Simulation summary

Compound, Case, Method, Remark, Result
amorphous SiO2 with 4.1 OH per 100 Å² of surface, "(1,3-cyclohexadiene)(p-cymene)ruthenium adsorbed on a full inhibitor layer of acetic acid (bound by AcOH + OH* → C2H3O2* + H2O; 3.4 per nm²), 10 Pa gas pressure, 1.45 nm² cell", transition-state theory on HSE06-D3(BJ)//r2SCAN+rVV10, not checked against measurements; one patch of a glass that a learned potential made; the slab has a lower form; with estimated vibrations, "lg θ_eq for molecular adsorption at 250 °C, with no reactions considered -7.0"
amorphous RuO2 film on Ru(0001) bearing 3.8 OH/nm² (model of the native oxide on Ru), "MoCl5 adsorbed on a full inhibitor layer of acetic acid (bound by AcOH + OH* → C2H3O2* + H2O; 3.8 per nm²), less one molecule per cell,, 10 Pa gas pressure, 1.57 nm² cell", transition-state theory on optB88-vdW//r2SCAN+rVV10, not checked against measurements; its electronic state is in doubt; one patch of a glass that a learned potential made; the reference layer relaxed to a lower form; with estimated vibrations, "lg θ_eq for molecular adsorption at 400 °C, with no reactions considered -1.6"
amorphous TiO2 with 4.1 OH per 100 Å² of surface, "methoxo(methyl)bis(methylcyclopentadienyl)hafnium adsorbed, 10 Pa gas pressure, 1.46 nm² cell", transition-state theory on rev-vdW-DF2//r2SCAN+rVV10, not checked against measurements; one patch of a glass that a learned potential made, "lg θ_eq for molecular adsorption at 250 °C, with no reactions considered -6.6"
pristine Co(0001), "MoCl5 adsorbed, 10 Pa gas pressure, 0.84 nm² cell", transition-state theory on rev-vdW-DF2//r2SCAN+rVV10, this method missed its lab check on desorption; the adsorbed molecule has a nearly broken bond, "lg θ_eq for molecular adsorption at 250 °C, with no reactions considered 0.0"
amorphous Al2O3 with 7.2 OH per 100 Å² of surface, "MoO2Cl2 adsorbed on a full inhibitor layer of 1,2-ethanedithiol (bound by ethanedithiol + OH* → C2H5S2* + H2O; 2.7 per nm²), less one molecule per cell,, 10 Pa gas pressure, 1.11 nm² cell", transition-state theory on optB88-vdW//r2SCAN+rVV10, not checked against measurements; one patch of a glass that a learned potential made; the slab has a lower form; with estimated vibrations, "lg θ_eq for molecular adsorption at 400 °C, with no reactions considered -3.3"
"Si(100)-2×1:Cl, with a single Cl on every dimer atom", "Ge2H6 adsorbed, 10 Pa gas pressure, 1.18 nm² cell", transition-state theory on HSE06-D3(BJ)//r2SCAN+rVV10, not checked against measurements, "lg θ_eq for molecular adsorption at 250 °C, with no reactions considered -9.0"
pristine Mo(110), "tetrakis(dimethylamido)molybdenum adsorbed on a full inhibitor layer of acetic acid (bound by AcOH → C2H3O* + O* + ½ H2; 3.9 per nm²), less one molecule per cell,, 10 Pa gas pressure, 1.54 nm² cell", transition-state theory on rev-vdW-DF2//r2SCAN+rVV10, "not checked against measurements; each molecule is taken to wait as the bound ion; its electronic state is in doubt; the adsorbed precursor is ionized, so this holds only at about one per cell; with estimated vibrations", "lg θ_eq for molecular adsorption at 250 °C, with no reactions considered -1.7"
amorphous Ta2O5 with 4.7 OH per 100 Å² of surface, "MoO2Cl2 adsorbed on a full inhibitor layer of acetic acid (bound by AcOH + OH* → C2H3O2* + H2O; 3.9 per nm²), 10 Pa gas pressure, 1.27 nm² cell", transition-state theory on optB88-vdW//r2SCAN+rVV10, not checked against measurements; one patch of a glass that a learned potential made; the slab has a lower form; with estimated vibrations, "lg θ_eq for molecular adsorption at 400 °C, with no reactions considered -5.2"
hydroxylated monoclinic ZrO2 (-111) surface with a bridging OH density of 4.5 nm⁻², "Hf(NO3)4 adsorbed, 10 Pa gas pressure, 1.33 nm² cell", transition-state theory on ωB97M-V//r2SCAN+rVV10, not checked against measurements; includes a rearrangement of the surface; the adsorbed molecule has a nearly broken bond, "lg θ_eq for molecular adsorption at 250 °C, with no reactions considered 0.0"
amorphous HfO2 with 6.7 OH per nm², "H2O adsorbed on a full inhibitor layer of (diethylamino)trimethylsilane (bound by SiMe3(NEt2) + H* → SiC3H9* + C4H11N; 2.5 per nm²), 1.19 nm² cell, gas at 10 Pa", transition-state theory on optB88-vdW//r2SCAN+rVV10, r2SCAN+rVV10 missed its lab check on layers' densities and losses; one patch of a glass that a learned potential made, "lg θ_eq for molecular adsorption at 250 °C, with no reactions considered -4.3"
bare C54-TiSi2(001), "MoO2Cl2 adsorbed on a full inhibitor layer of 3-hexyne (bound by hexyne → C6H9* + H*; 2.6 per nm²), 1.57 nm² cell, gas at 10 Pa", transition-state theory on r2SCAN+rVV10, not checked against measurements; the slab has a lower form; with estimated vibrations, "lg θ_eq for molecular adsorption at 400 °C, with no reactions considered 0.0"
pristine W(110), "(cyclopentadienyl)tris(dimethylamido)hafnium adsorbed on a full inhibitor layer of CF3COOH (bound by CF3COOH → C2OF3* + O* + ½ H2; 3.4 per nm²), less one molecule per cell,, 10 Pa gas pressure, 1.48 nm² cell", transition-state theory on r2SCAN+rVV10, not checked against measurements; with estimated vibrations, "lg θ_eq for molecular adsorption at 250 °C, with no reactions considered -5.1"
"amorphous Si3N4 with 4.3 NH2 and 4.3 NH per nm², carrying the product of Mo(CO)6 → Mo(CO)5* + CO", "H2 adsorbed, 10 Pa gas pressure, 1.16 nm² cell", transition-state theory on ωB97M-V//r2SCAN+rVV10, not checked against measurements; one patch of a glass that a learned potential made; the slab has a lower form, "lg θ_eq for molecular adsorption at 250 °C, with no reactions considered -7.4"
bare Ru(0001), "tetrakis(dimethylamido)hafnium adsorbed on a full inhibitor layer of butanethiol (bound by BuSH → C4H9S* + ½ H2; 5.7 per nm²), 1.57 nm² cell, gas at 10 Pa", transition-state theory on r2SCAN+rVV10, not checked against measurements; with estimated vibrations, "lg θ_eq for molecular adsorption at 250 °C, with no reactions considered -10.5"
pristine Cu(111), "hydridodimethylaluminium adsorbed, 10 Pa gas pressure, 0.88 nm² cell", transition-state theory on optB88-vdW//r2SCAN+rVV10, not checked against measurements, "lg θ_eq for molecular adsorption at 250 °C, with no reactions considered -0.2"
bare NiSi(010) slab cut from the Pnma cell with b as its shortest edge, "MoCl5 adsorbed on a full inhibitor layer of aniline (bound by aniline → C6H6N* + H*; 2.7 per nm²), less one molecule per cell,, 10 Pa gas pressure, 1.13 nm² cell", transition-state theory on rev-vdW-DF2//r2SCAN+rVV10, not checked against measurements; the slab has a lower form; with estimated vibrations, "lg θ_eq for molecular adsorption at 400 °C, with no reactions considered 0.0"
OH-terminated a-MoO3 (4.1 OH/nm²) as a model for molybdenum native oxide, "bis(dimethylamino)dimethylsilane adsorbed, 10 Pa gas pressure, 1.46 nm² cell", transition-state theory on rev-vdW-DF2//r2SCAN+rVV10, not checked against measurements; an electron probably moves on adsorption; one patch of a glass that a learned potential made; the adsorbed molecule is an ion, "lg θ_eq for molecular adsorption at 250 °C, with no reactions considered -5.4"
pristine Pt(111), "tricarbonyl(trimethylenemethane)ruthenium adsorbed on a full inhibitor layer of ethanol (bound by EtOH → C2H5O* + ½ H2; 4.2 per nm²), 10 Pa gas pressure, 1.67 nm² cell", transition-state theory on optB88-vdW//r2SCAN+rVV10, not checked against measurements; the reference layer relaxed to a lower form; with estimated vibrations, "lg θ_eq for molecular adsorption at 250 °C, with no reactions considered -8.9"
clean TiN (100) facet, "tris(dimethylamino)(methyl)silane adsorbed, 10 Pa gas pressure, 1.16 nm² cell", transition-state theory on r2SCAN+rVV10, not checked against measurements, "lg θ_eq for molecular adsorption at 250 °C, with no reactions considered -5.5"
"Cu2O(100) with a bridging OH density of 5.6 nm⁻², as a model of the native oxide on Cu", "H2O adsorbed on a full inhibitor layer of butylphosphonic acid (bound by BuPO3H2 + OH* → PC4H10O3* + H2O; 5.6 per nm²), 10 Pa gas pressure, 1.43 nm² cell", transition-state theory on r2SCAN+rVV10, this method missed its lab check on layers' densities and losses, "lg θ_eq for molecular adsorption at 250 °C, with no reactions considered -8.3"
hydroxylated h-La2O3(0001) with 10.0 OH nm⁻², "(dimethylamino)trimethylsilane adsorbed, 10 Pa gas pressure, 1.20 nm² cell", transition-state theory on ωB97M-V//r2SCAN+rVV10, "not checked against measurements; the slab has a lower form; the surface has many forms, and lower ones may exist", "lg θ_eq for molecular adsorption at 250 °C, with no reactions considered -7.1"
AlN(0001) slab in which three of every four top aluminum atoms carry NH2 and the fourth carries NH3, "(1-ethyl-1,4-cyclohexadiene)(ethylbenzene)ruthenium adsorbed, 10 Pa gas pressure, 1.00 nm² cell", transition-state theory on ωB97M-V//r2SCAN+rVV10, not checked against measurements; crowded by its periodic images; the polar slab has an unscreened field, "lg θ_eq for molecular adsorption at 250 °C, with no reactions considered -5.0"